Simulation summary

Task: estimate the GGA-PBEsol result for a substitutional Ni impurity at the Bi site (NiBi) in trirutile-type MgBi2O6 (sublattice concentration 1/8) (remark: doubtful: the cell isn't fully relaxed).
Answer: net μ_spin per cell 1.004 Bohr magnetons and highest spin magnetic moment among all atomic sites 0.154 Bohr magnetons

Q: What does DFT-LDA give for B substituting for C in HgFeC4N4S4 in I-4 (25% B)?
A: The net μ_spin per cell is 5 Bohr magnetons and the highest spin magnetic moment among all atomic sites is 3.791 Bohr magnetons.

Task: estimate the GGA-PBEsol result for a substitutional Co impurity at the Ni site (CoNi) in BaSrNiMoO6 in F-43m (sublattice concentration 1/4) (remark: doubtful).
Answer: net μ_spin per cell 6.97 Bohr magnetons and highest spin magnetic moment among all atomic sites 1.557 Bohr magnetons

Task: estimate the MS-B86bl result for a substitutional Bi impurity at the Se site (BiSe) (next to 4 Zn) in HgZn3Se2Te2 in P3m1 (sublattice concentration 1/8) (remark: doubtful: the moment doesn't fit the electron count, so bands are partly filled on this k-mesh).
Answer: net μ_spin per cell 0.519 Bohr magnetons and highest spin magnetic moment among all atomic sites 0.080 Bohr magnetons

Q: What does GGA-PBEsol give for a substitutional Si impurity at the Ga site (SiGa) (site 3 of 3) in InGaP2 in P-4m2 (sublattice concentration 1/8) (remark: doubtful)?
A: The net μ_spin per cell is 0.082 Bohr magnetons and the highest spin magnetic moment among all atomic sites is 0.010 Bohr magnetons.

Task: estimate the GGA-PBEsol result for a substitutional Ce impurity at the Ba site (CeBa) in orthorhombic perovskite barium metatitanate (sublattice concentration 1/6) (remark: doubtful).
Answer: net μ_spin per cell 1.159 Bohr magnetons and highest spin magnetic moment among all atomic sites 0.872 Bohr magnetons

Q: What does GGA-PBEsol give for Co substituting for Al in AlN in F-43m (12.5% Co)?
A: The net μ_spin per cell is 3.999 Bohr magnetons and the highest spin magnetic moment among all atomic sites is 2.626 Bohr magnetons.

Q: What does rev-vdW-DF2 give for a substitutional Zn impurity at the Al site (ZnAl) (site 2 of 4) in Al2TeSe in P3m1 (sublattice concentration 1/16) (remark: doubtful: the moment doesn't fit the electron count, so bands are partly filled on this k-mesh)?
A: The net μ_spin per cell is 0.552 Bohr magnetons and the highest spin magnetic moment among all atomic sites is 0.027 Bohr magnetons.

Task: estimate the r²SCAN result for a substitutional Ni impurity at the P site (NiP) in wurtzite-derived Mg2PN3 (sublattice concentration 1/6).
Answer: net μ_spin per cell 1 Bohr magnetons and highest spin magnetic moment among all atomic sites 0.552 Bohr magnetons

Q: What does r²SCAN+rVV10 give for a neutral Sc-site vacancy (VSc) (site 4 of 5) in YSc5InN7 in R3m (simulation box of 42 atoms) (remark: doubtful: the moment doesn't fit the electron count, so bands are partly filled on this k-mesh)?
A: The net μ_spin per cell is 2.125 Bohr magnetons and the highest spin magnetic moment among all atomic sites is 0.290 Bohr magnetons.

Q: What does MS-PBEl give for a substitutional W impurity at the Si site (WSi) in pyrite-type SiN2 (sublattice concentration 1/16)?
A: The net μ_spin per cell is 1.998 Bohr magnetons and the highest spin magnetic moment among all atomic sites is 1.527 Bohr magnetons.

Q: What does DFT-LDA give for a neutral As-site vacancy (VAs) (site 2 of 4) in Ga5AlAs4Sb2 in Pmm2 (simulation box of 24 atoms) (remark: doubtful)?
A: The net μ_spin per cell is 0.000 Bohr magnetons and the highest spin magnetic moment among all atomic sites is 0.000 Bohr magnetons.

Q: What does HLE17 give for a neutral H interstitial in ScAgH4Cr2O10 in P-1 (36-atom cell)?
A: The net μ_spin per cell is 1.004 Bohr magnetons.

Task: estimate the mBJ result for B substituting for C in Na2MgC2O6 in R-3 (1 in 8).
Answer: net μ_spin per cell 1 Bohr magnetons and highest spin magnetic moment among all atomic sites 0.343 Bohr magnetons

Q: What does r²SCAN+D3(BJ) give for a neutral Zn-site vacancy (VZn) (site 1 of 6) in CdZn3O4 in Pm (simulation box of 32 atoms)?
A: The net μ_spin per cell is 1.987 Bohr magnetons and the highest spin magnetic moment among all atomic sites is 0.448 Bohr magnetons.

Task: estimate the PBEsol+SOC result for a substitutional Ti impurity at the Lu site (TiLu) in LiLuC2O6 in R-3 (sublattice concentration 1/4).
Answer: net μ_spin per cell 0.999 Bohr magnetons, highest spin magnetic moment among all atomic sites 0.881 Bohr magnetons and largest absolute orbital contribution to an atom's magnetic moment 0.351 Bohr magnetons